{"compound": "diamond cubic Si", "space_group": "Fd-3m", "system": "Al on Si's site next to Au on Si's site, net spin 1 μB at charge -1 and 0 μB at charge -2", "method": "HISS", "remark": "such barriers missed their lab check, and real ones can be far lower", "classical e⁻ capture barrier (CCD curve crossing, q_initial = -1) [eV]": 0.01, "Marcus electron-capture barrier, q = -1 [eV]": 0.01, "Marcus barrier for hole capture in charge state -2 [eV]": 1.73}
{"compound": "C2H2* on Si-terminated t-MoSi2(112)", "method": "RPBE//rev-vdW-DF2", "remark": "the same calculation in rev-vdW-DF2 missed its lab check on binding energies", "adsorption Gibbs free energy ΔG_ads(T, p) at T = 200 °C and p = 10 Pa, harmonic approximation [eV]": -0.35, "adsorption Gibbs free energy ΔG_ads(T, p) at T = 300 °C and p = 10 Pa, harmonic approximation [eV]": -0.08, "adsorption Gibbs free energy ΔG_ads(T, p) at T = 400 °C and p = 10 Pa, harmonic approximation [eV]": 0.18}
{"compound": "BCl3 adsorbed on the bare (111) facet of Ir", "system": "molecular adsorbate, areal density 0.98 nm⁻²", "method": "r2SCAN+rVV10", "remark": "this method missed its lab check; at best metastable, as a reacted form is lower in r2SCAN+rVV10", "adsorption energy (negative if bound) [eV]": -1.37}
{"compound": "hydroxylated (0001) surface of α-Al2O3 with a bridging OH density of 15.3 nm⁻²", "system": "surface O atom (bonded to H and 2 Al, and to Hf of the adsorbate; 0.1 Å above the adsorbate-free surface's top heavy atom; one of 2 alike) beside the adsorbed product of the step O-H* + Hf(OMe)4 → O-Hf(OMe)3* + MeOH, adsorbate coverage of 0.73 per nm²", "method": "r2SCAN+rVV10", "remark": "the product may have lower forms", "O-H bond distance [Å]": 0.97, "shortest O–Al bond length [Å]": 1.87, "maximum O–Al bond length [Å]": 2.07, "surface–adsorbate O–Hf bond length [Å]": 2.28}